Calculations on ZrTi3S6O2 in Amm2 with PBE+U (remark: doubtful: the cell and its end members may not have kept one structure) yield an excess enthalpy over a mechanical mixture of Cmmm ZrTi3O8 and Cmmm ZrTi3S8 of 87.25 meV/atom.